Calculated properties

Task: estimate the the learned potential PET-MAD (on structures that it relaxed and DFT didn't) result for sodium tetrathiosilicate in P-421c (ion: Na, by: vacancy).
Answer: MLIP energy barrier for sodium migration via the vacancy mechanism 0.17 eV and MLIP migration energy for three-dimensional vacancy-mediated Na diffusion 0.21 eV

Task: estimate the the learned potential PET-MAD (on structures that it relaxed and DFT didn't) result for NaGe2N3 in Cmc21 (ion: Na, by: vacancy).
Answer: MLIP energy barrier for sodium migration via the vacancy mechanism 0.60 eV and MLIP migration energy for three-dimensional vacancy-mediated Na diffusion 7.00 eV

Task: estimate the the learned potential PET-MAD (on structures that it relaxed and DFT didn't) result for NaNbMoO6 in Ima2 (ion: Na, by: vacancy).
Answer: MLIP energy barrier for sodium migration via the vacancy mechanism 0.25 eV and MLIP migration energy for three-dimensional vacancy-mediated Na diffusion 0.39 eV

Task: estimate the the learned potential PET-MAD (on structures that it relaxed and DFT didn't) result for NaGa2F7 in Imma (ion: Na, by: vacancy).
Answer: MLIP energy barrier for sodium migration via the vacancy mechanism 0.19 eV and MLIP migration energy for three-dimensional vacancy-mediated Na diffusion 0.60 eV